rev-vdW-DF2 run on PF3 adsorbed on the (010) surface of NiSi with mixed Ni/Si termination (lattice parameters b < a < c) finished: shortest P-Ni distance (adsorbate P, surface Ni) = 2.12 Å, r_max(F–P), adsorbate-internal bonds = 1.59 Å